Computed values

1. Pb$_{3}$MgSe$_{2}$Te$_{2}$ in #160, biaxial ε$_{∥}$ = +1%, (10$\bar{1}$0) plane: DSH+SOC calculated band-gap energy 0.36 eV
2. MgCdHg2Se4 in I-42m, +0.8% uniaxial strain along [100]: PET-OMAD-S+D3(BJ) (machine-learned potential) (remark: without LO-TO splitting) highest optical phonon frequency at Γ 289 1/cm
3. Cs$_{6}$OTe$_{2}$ in #164: GGA-PBEsol lowest q = 0 optical phonon frequency ν$_{opt}$ (minus sign if imaginary) 18.89 1/cm, average ε$_{∞}$ 4.660, orientationally averaged refractive index in the long-wavelength limit 2.159, Δn (n$_{e}$ − n$_{o}$) 0.010
4. NbVMoO$_{8}$ (niobium vanadium molybdenum oxide) in #8: HSE calculated band-gap energy 2.50 eV